r²SCAN+rVV10//rev-vdW-DF2 predicts that Mo(PhEt)2 adsorbed on Mo(321) precovered with 9.0 NH per nm² (1.67 nm² cell, PhEt: ethylbenzene) (remark: the same calculation in rev-vdW-DF2 missed its lab check on clean surfaces; an adsorbate's ring lies on the surface, and has nearly left its metal; the search may have missed a lower arrangement of the layer; it binds differently on the clean surface) has a ΔΔE_ads vs. clean surface (positive = weaker binding) of 5.52 eV. HSE06 ΔSCF on r²SCAN geometries predicts that a Zn atom (neighbours O at 1.95, 1.95 and 2.03 Å; H at 1.63 Å; nearest metal Zn at 2.70 Å; 1.63 Å from the defect) at an O vacancy holding one H (charge +1; as H on metal; the missing O was bonded to 2 In and 2 Zn; nearest metals Zn at 1.9 Å, Zn at 2.0 Å, In at 2.2 Å, In at 2.4 Å and Ga at 3.3 Å) in non-crystalline In–Ga–Zn oxide with [In]:[Ga]:[Zn] = 5:1:3 (remark: not checked against measurements; a learned potential made the glass; without the cell's charged background, about 0.2 eV higher per unit of positive charge) has a Zn 2p core-level binding energy shift relative to the Zn average in the defect-free film of 0.57 eV. DFT-HSE06 gives H interstitial near SiO2 on polar-face 4H-SiC (SiO2/4H-SiC(000-1) C-face interface 2, 3.1 Å into the amorphous SiO2, neighbours 1 O at q = +1 and 1 O at q = -1) (remark: one site in one model; its rebonding leaves an atom further out short of a bond; the H stays a proton, with its electrons on the stack's own atoms; this method missed its lab check) an optical transition level for charge 0 → -1 above E_V of 4H-SiC of 2.52 eV, an energy gained by relaxing the defect in charge state -1 from the geometry of charge state 0 of 0.59 eV and a ΔQ (0/-1) of 1.6 amu^½ Å. PBE0-D3(BJ)//ωB97X-D3(BJ) gives the reactant complex of the gas-phase ligand exchange MoH2(EtCp)2 + AlCl3 → MoH(EtCp)2Cl + AlHCl2 (singlet) (remark: not checked against measurements) a relative enthalpy at 298 K (vs. separated reactants) of -156.9 kJ/mol. DFT-r2SCAN predicts that a Zn atom (bonded to 4 O; 3.90 Å from the defect) at an O vacancy holding two H (charge 0; as two H on metals; the missing O was bonded to 4 Zn; nearest metals Zn at 1.7 Å, Zn at 2.0 Å, Zn at 2.5 Å, Zn at 3.1 Å and Zn at 3.4 Å) in amorphous InZnO_x (In/Zn = 1/3) (remark: not checked against measurements; a learned potential made the glass; includes a lasting rearrangement of the glass; with the core hole its sign may differ) has an initial-state Zn 1s core-level shift (CLS) from the mean Zn binding energy in the defect-free film of 0.34 eV and an initial-state chemical shift of the Zn 1s XPS binding energy from the same atom's defect-free value of 0.01 eV. HSE06 on r²SCAN geometries predicts that an O atom (neighbours Ga at 1.84 Å (which has 4 O), Ga at 1.85 Å (4 O), Zn at 2.06 Å (5 O); H at 2.27 Å; 2.27 Å from the defect) at an O vacancy with one H 2.9 Å away (charge -1; as H on metal; the missing O was bonded to 3 In; the metals nearest to the vacant site are In at 1.9 Å, In at 1.9 Å, In at 2.0 Å, Zn at 2.9 Å and Ga at 3.5 Å) in InGaZnO4 quenched into the amorphous state at 3 K ps⁻¹ (remark: such values missed their lab check; a learned potential made the glass; metals trap two of the electrons, and in HSE06 such forms are almost never as stable as charge +1; includes a lasting rearrangement of the glass) has a nuclear quadrupole coupling constant C_Q of ¹⁷O of -3.83 MHz and an asymmetry η_Q of the quadrupole coupling tensor of 0.76. RPBE//r²SCAN+rVV10 gives the etch step *OH + *OH → *O + H2O(g) (H2O forming from OH and a neighbouring OH; once the site has reacted with 2 HCl) on bare bixbyite Y2O3(111) (1.94 nm² cell) (remark: not checked against measurements; the initial surface may have a lower form; the saddle may be that of another motion) a reaction barrier height of 1.94 eV and an E(TS) − E(adsorbed products) of 0.05 eV. DFT-r2SCAN predicts that an O atom (bonded to 2 In and 2 Zn; 3.31 Å from the defect) at an O vacancy (charge 0; the missing O was bonded to 1 In and 2 Ga; nearest metals Ga at 1.5 Å, In at 1.9 Å, Ga at 2.2 Å, Ga at 3.4 Å and Ga at 3.5 Å) in amorphous In-Ga-Zn oxide (In:Ga:Zn = 3:2:1) (remark: such values missed their lab check; a learned potential made the glass) has a nuclear quadrupole coupling constant C_Q of ¹⁷O of -2.64 MHz and an asymmetry η_Q of the quadrupole coupling tensor of 0.48. rev-vdW-DF2 predicts that an ordered monolayer of the alkyne C20H38 (R-C≡CH → RCC* + ½ H2, R = octadecyl) on bare (100) surface of TiN (2-molecule cell, 3.2 molecules/nm²) has a number of tail bonds in the gauche conformation of 0 per cell, an average number of bonds anchoring the adsorbate to the surface of 3 per molecule and an average C–Ti bond length (molecule–surface) of 2.46 Å. DFT-r2SCAN predicts that the Y-Al pair (Y_Zr–Al_Zr) in monoclinic ZrO2 (charge -2, atom: O with 1 Al at 1.87 Å, 1 Zr at 2.08 Å and 1 Y at 2.25 Å, 1.9 Å from the defect) has a ground-state q_Bader(O) of -1.45 e and a shift in the QTAIM atomic charge of O from its value in the defect-free crystal of -0.15 e. ωB97M-V/SMD//B3LYP-D4 predicts that the aqueous cleavage of the Si-P bond of SiH2(OH)-PH2 (a cluster model of phosphorus-doped silicon) by acid hydrolysis with H3O⁺ (extra explicit H2O: 3, etchant: 1 mol/L, pathway: direct, no adduct) (remark: this method missed its lab check; probably too high, as the hydronium must stay beside the bond) has a ΔE_el(separated reactants → reactant complex) of -28.9 kJ/mol, a ΔE_elec(TS1), H transfer, referenced to separated reactants of 27.4 kJ/mol, a ΔE_elec(IM), bond not yet cleaved, referenced to separated reactants of -0.6 kJ/mol and a ΔE_elec of the product complex vs. separated reactants of -88.4 kJ/mol. r²SCAN on r²SCAN+rVV10 geometries gives the reaction Si-O + H2 → Si-H + H-O of one molecule with one Si-O bond in La2Si2O7 in the amorphous state (at a 1.63 Å scissile bond chosen as representative, where the attacked silicon has 4 O ligands and the leaving oxygen binds 1 Si and 2 La at 103° and 134° to the bond) (remark: not checked against measurements; a learned potential made the glass; other bonds change too; the search is unsure in glasses with a metal) an E(pre-reaction complex) − E(empty glass) − E(free molecule) of 0.51 eV. DFT-r2SCAN predicts that the 108 O atoms in In2O3 in the amorphous state (defect-free quenched configuration #7) (remark: not checked against measurements; a learned potential made the glass) has an atom-to-atom spread (1σ) of the initial-state O 1s shift of 0.31 eV, a most negative initial-state O 1s XPS chemical shift from the mean binding energy of -0.78 eV and a most positive initial-state O 1s chemical shift from the average binding energy of these oxygen atoms of 0.82 eV. r²SCAN+rVV10 with HSE06 band edges + a hydrogenic model with r²SCAN's band mass predicts that Br on S's site in wurtzite CdS (space group P63mc) (in the growth that favours it most, with chemical potentials relative to the elements of -1.57 eV for Br and -1.57 eV for S) (remark: not checked against measurements) has an E_form at the VBM (q = 0) of 0.79 eV. r²SCAN+rVV10 predicts that the reaction SiH2Br2(g) → SiH2Br* + Br* (dissociative adsorption; SiH2Br goes to the Si rest atom and Br to the Si adatom) at an adatom and the nearest rest atom (bare Si and bare Si) on clean Si(111)-2×2 with adatoms (1.54 nm² cell) (remark: this method missed its lab check on barriers; a lower path may exist) has an E_a from the adsorbed state of 0.35 eV, an apparent activation energy (TS relative to the separated reactants) of -0.13 eV, a reverse barrier of 2.13 eV and an E_a,overall (largest energy increase from any state to a later one) of 0.35 eV. DFT-HSE06 gives the P-P pair (P_Si–P_Si) in low quartz (SiO2) (net magnetization 1 μB (q = -1), 0 μB (q = -2), metastable geometry for q = -1) (remark: one charge is never the lowest (negative U)) an E(−/2−) - E_VBM of 5.61 eV and an E_CBM - E(−/2−) of 2.21 eV.